Ga3Al3O8 in P-1
functional: DFT-HSE06
HSE06 BTE lattice thermal conductivity κ_L in the best-conducting direction at 300 K: 21.68 W/(m K)

GeSiTe₃ in R3̄
functional: r²SCAN+D4
shear modulus μ: 14 GPa
Young's modulus: 35 GPa

LaSb₃O₆ in P4₃32, temperature: 300
functional: Boltzmann equation in PET-MAD, on a structure that the potential relaxed and DFT didn't
off-diagonal share of the lattice thermal conductivity at 300 K in an MLIP-based BTE calculation: 31.24 %
fraction of the scattering of heat-carrying phonons arising from four-phonon (4ph) processes at 300 K in a Boltzmann transport calculation with a machine learning interatomic potential (MLIP): 7.1 %
Λ_50 at 300 K (phonon BTE, MLIP): 32.6 nm
BTE-calculated a-axis lattice thermal conductivity κ_L at T = 300 K using a machine learning potential (MLP): 1.04 W/(m K)
κ_lat along the b axis at 300 K from the phonon Boltzmann equation with a machine-learned potential: 1.04 W/(m K)
κ_L along c at 300 K (MLIP-BTE): 1.04 W/(m K)

PdAsSe in Pbcn, temperature: 600, bands: hse06, carriers: electrons, doping: 19
functional: AMSET without the carriers' screening of phonons (r²SCAN's bands fitted to HSE06's, with spin-orbit coupling)
Fröhlich scattering rate for electrons in the pristine material at 600 K: 25.0 per ps
S (AMSET, n_e = 10¹⁹ cm⁻³, T = 600 K): -426 μV K⁻¹